Computed values

DFT-r2SCAN gives oxygen interstitial close to the amorphous SiO₂/amorphous InGaZnO₄ interface (1.8 Å into the amorphous InGaZnO4 from interface 1, bonded to 1 In + 1 Si + 1 Zn at charge +2, bonded to 1 In + 1 Si + 1 Zn at charge -2) (remark: one site in one model; includes a wider rearrangement of the stack; the defect moves or rebonds away from this site; not converged with the cell's size; its depth differs with its charge; the same calculation in HSE06 missed its lab check) an E_t − E_v (0/-2), a-InGaZnO₄ of 0.99 eV.

HISS gives C on O's site with added H near the interface of amorphous Al2O3 on amorphous InGaZnO4 (0.1 Å into the amorphous InGaZnO4 from interface 2) (remark: one site in one model; a metastable level in HSE06; the glass itself may hold the carrier; its depth differs with its charge; the same calculation in HSE06 missed its lab check) an E_t − E_v (0/-1), a-InGaZnO₄ of 3.02 eV.